TiMoSeTe3 [C2/m], sheet, 2 layers; r²SCAN; calculated electronic band gap 0.00 eV
CsBr2 [I4/mmm, No. 139]; PBEsol; calculated electronic band gap 2.07 eV
Y3N2 [R-3m, No. 166], neutral interstitial nitrogen (N_i), periodic cell with 35 atoms; HSE06; D(E) averaged from about 0.4 eV below to about 0.4 eV above EF 0.398 states/eV per atom
Zr4ZnInC2(11-20) surface [P-6m2, No. 187], thickness t = 8.3 Å; BEEF-vdW (remark: doubtful: it includes the strain energy of another functional's geometry); surface energy σ 1.84 J m⁻²
ScZnIn [P63mc, No. 186], neutral scandium-site vacancy (V_Sc), 36-atom simulation cell, with respect to the elemental phases; PBEsol; energy of formation 2.74 eV
W2MoAl [Ama2], V substituting for Mo, 1 in 8; r²SCAN+rVV10; D(E) averaged from about 0.4 eV below to about 0.4 eV above EF 0.368 states/eV per atom
Nb4GaTe6Se2 [Imm2, No. 44], neutral tellurium antisite on the niobium site (Te_Nb) (next to 3 Nb, 1 Se and 5 Te), 26-atom simulation cell, with respect to the elemental phases; HSE06 (remark: doubtful: it includes the strain energy of another functional's geometry); energy of formation 2.69 eV
WCrB(100) surface [Immm, No. 71], thickness t = 7.6 Å; PET-OMat-S (machine-learned potential); surface energy σ 3.91 J m⁻²